Crystal & Space group & Theory & Bulk modulus [GPa] \\
\hline
NbNaTe2 & P63/mmc, no. 194 & r2SCAN+rVV10 & 52 \\
BaSi2O5 & P3121, no. 152 & r2SCAN meta-GGA & 76 \\